Calculations on a C atom (bonded to 3 C) of intact adsorbed benzaldehyde on dehydrated a-SiO$_2$ surface carrying free OH groups (1.4 per nm²) alongside strained, exposed Si atoms (coverage 0.69 per nm²) with PBEsol ΔSCF on r2SCAN+rVV10 geometries (remark: not checked against measurements; one small patch, and a learned potential made the glass; the surface is metastable, as it has a lower form; at best metastable, as a reacted form is lower) yield a core-level C 1s binding-energy shift (relative to C bonded to 3 C in gaseous benzaldehyde) of 0.73 eV.
Calculations on the 11 non-hydroxyl O atoms (those within 4 Å of the defect) at interstitial H (charge -1; as a hydroxyl; nearest metals Ga at 2.5 Å, Zn at 2.5 Å, In at 2.7 Å, Zn at 3.0 Å and In at 3.1 Å) in amorphous InGaZnO4 of low density (5.24 g/cm³) with r²SCAN (remark: not checked against measurements; a learned potential made the glass; it may ionize in a larger cell; metals trap two of the electrons, and in HSE06 such forms are almost never as stable as charge +1; includes a lasting rearrangement of the glass; without the cell's charged background, about 0.2 eV higher per unit of positive charge) yield an average defect-induced change in the initial-state O 1s binding energy of the same atoms of -0.22 eV.
Calculations on the F-transfer step from adsorbed RuF₃ to the Ru(0001) surface, RuF₃* → RuF₂* + F* with optB88-vdW//rev-vdW-DF2 (remark: this method puts whole depositions too far uphill) yield a reaction energy E$_{rxn}$, non-interacting separate adsorbates of 0.03 eV.